At the r²SCAN level, Fe2 Si1 in P-3m1 (+0.8% uniaxial strain along [0001]) (remark: doubtful) shows a calculated E_gap of 0.00 eV.